{"formula": "monoclinic HfO2", "case": "complex formed by a Li interstitial defect and a substitutional N impurity at the O site, charge -1, spin 1/2, on the O site with 4 Hf at a mean 2.20 Å, about C1 symmetry, nucleus: O with 1 Li at 2.03 Å and 4 Hf at 2.14 to 2.30 Å, 3.93 Å from the atom with the most spin", "xc": "PBEsol on HSE06 geometries", "remark": "this charge is never the stable one", "¹⁷O hyperfine coupling (A_xx + A_yy + A_zz)/3 [MHz]": -4.38, "uniaxial hyperfine constant b of the oxygen-17 nucleus (A∥ = a + 2b) [MHz]": -3.58, "¹⁷O quadrupole coupling constant [MHz]": 0.96, "local spin population from Voronoi analysis [electrons]": 0.030}
{"formula": "alpha-Al2O3", "sg": "R-3c", "case": "complex formed by a substitutional Y impurity at the Al site and a substitutional Ge impurity at the Al site, charge 0, spin 1/2, about C3 symmetry, nucleus: O with 2 Al at 1.83 to 1.85 Å, 1 Ge at 2.12 Å and 1 Y at 2.27 Å, 2.12 Å from the atom with the most spin, mean of 3 alike", "xc": "DD-PBE0 on HSE06 geometries", "remark": "this charge is never the stable one", "¹⁷O hyperfine coupling (A_xx + A_yy + A_zz)/3 [MHz]": -71.5, "uniaxial hyperfine constant b of the oxygen-17 nucleus (A∥ = a + 2b) [MHz]": -11.5, "¹⁷O quadrupole coupling constant [MHz]": 3.23, "local spin population from Voronoi analysis [electrons]": 0.069}